1. rhombohedral cadmium hafnate(11-20) surface in R3c, 5.5 Å thick film: DFT-r2SCAN calculated band gap 2.5 eV
2. trigonal WSSe in P-3m1: optB88-vdW hole mass (harmonic mean over directions) 0.735 m_e
3. monoclinic WMo in P21/m: DFT-PBE density of states within about 0.2 eV of the Fermi level 0.540 states/eV per atom, mean Fermi velocity 7.110 10⁵ m/s
4. Pb2Sn2Se5S, free-standing 2D crystal: rev-vdW-DF2 mean distance to the nearest neighbour 2.751 Å, height between the outermost atoms 7.349 Å, lattice constant a 3.968 Å, lattice constant b 6.869 Å, mean distance from Se to its 3 nearest neighbours 2.789 Å, mean distance from S to its 3 nearest neighbours 2.689 Å
5. trigonal Sn2GePb in P3m1: PET-OMAD-S (machine-learned potential) volume 33 Å³ per atom
6. wurtzite zinc(II) oxide(10-10) surface, 11.4 Å thick film: DFT-r2SCAN (remark: doubtful: it includes the strain energy of another functional's geometry) surface energy 1.0 J/m²
7. GaVTe4 in P2/m, neutral Ga vacancy, 24-atom cell, from the pure elements: MACE-MPA-0 (machine-learned potential) (remark: doubtful: it includes the strain energy of another functional's geometry) defect formation energy 0.5 eV
8. silicon(IV) sulfide, selenium substitutional on sulfur (Se_{S}) in a sheet, sublattice concentration 1/24: PBE+D4 (remark: doubtful: it includes the strain energy of another functional's geometry) substitution energy 0.6 eV
9. Bi3SbSeSTe4, free-standing 2D crystal: DFT-PBE (remark: doubtful) electron affinity 4.5 eV
10. cubic silver(I) sulfide in Pn-3m: r2SCAN+D3(BJ)-ATM highest zone-centre vibration of the computed cell 378.3 cm⁻¹
11. monoclinic rubidium germanium trichloride(100) surface in P21/m, 5.5 Å thick film: DFT-PBEsol mean distance to the nearest neighbour 2.509 Å, distance between the film's outermost nuclei 3.152 Å, shortest distance between two atoms 2.308 Å
12. orthorhombic NbMo2(010) surface in Fmmm, 9.0 Å thick film: DFT-r2SCAN (remark: doubtful: it includes the strain energy of another functional's geometry) surface energy 2.7 J/m²
13. monoclinic GaAlS3(001) surface in C2/m, 13.8 Å thick film: DFT-PBE calculated smallest direct gap 1.517 eV
14. In4Al2P3Sb3 in P3m1, Si substituting for Al (next to 4 Sb), 1 in 6: DFT-r2SCAN lattice constant a 4.331 Å, lattice constant c 21.06 Å, mean distance from the doped site to its 4 nearest neighbours 2.636 Å, change in volume per atom 0.131 %
15. trigonal VNbN2(11-20) surface in P3m1, 9.3 Å thick film: DFT-PBEsol (remark: doubtful: it includes the strain energy of another functional's geometry) surface energy 1.7 J/m²
16. rhombohedral dibarium nitride(11-20) surface in R-3m, 4.0 Å thick film: DFT-PBE mean distance to the nearest neighbour 2.501 Å, distance between the film's outermost nuclei 2.337 Å, shortest distance between two atoms 2.501 Å